Calculated properties

When Cu2AuGaSe4 (I-42m) (+2% biaxial strain in the (100) plane, other dimensions held) is calculated with LDA (remark: doubtful: the average over energy may be far from the value at the Fermi level itself, and can even change the other way), the N(E) within ~0.2 eV of EF is 0.651 states/eV per atom. We ran r2SCAN on YWF6 (Fm-3m) and found that its N(E) within ~0.2 eV of EF is 1.712 states/eV per atom. We ran HSE06+D3 on Zr2TiS4Se2 (P3m1) (+3% uniaxial strain along [11-20], other dimensions held) and found that its theoretical energy band gap is 0.7 eV. When orthorhombic Fe5Al3 intermetallic (Cmmm, #65) (-1.5% uniaxial strain along [001]) is calculated with PBEsol+SOC, the N(E) within ~0.2 eV of EF is 0.955 states/eV per atom, the maximum local spin moment is 1.993 Bohr magnetons and the maximum absolute site-resolved orbital moment m_orb is 0.037 Bohr magnetons. We ran v2-sregTM on hexagonal Ni6ZnSn intermetallic (P-6m2, #187) and found that its magnetization M is 0.2 μ_B/atom. We ran WC on trigonal Ga3Al5N7P (P3m1, #156) and found that its N(E) within ~0.4 eV of EF is 0.062 states/eV per atom. We ran r2SCAN on tetragonal ScTa2Al4 intermetallic (I4/mmm, #139) (on the lattice of ScTa2Ga4) and found that its N(E) within ~0.2 eV of EF is 0.352 states/eV per atom. We ran r2SCAN on tetragonal Zn4MnSe4Te (I-4, #82) and found that its magnetization M is 0.5 μ_B/atom.